Computed values

Calculations on AuGaAlP3 [P3m1] with DFT (PBEsol) yield an E_form of -0.21 eV atom⁻¹.
Calculations on TaSi2C3 [P3m1] with r2SCAN+rVV10 yield an E_form of 0.46 eV atom⁻¹.
Calculations on ErFe4Ge2 [Pnnm] with DFT (PBE) yield an E_form of -0.32 eV atom⁻¹.
Calculations on ZnCl2 [C2/m] with optB88-vdW yield an E_form of -1.36 eV atom⁻¹. Experimentally, ZnCl2 (phase not stated) has a formation enthalpy of -1.4339 eV/atom (298.15 K).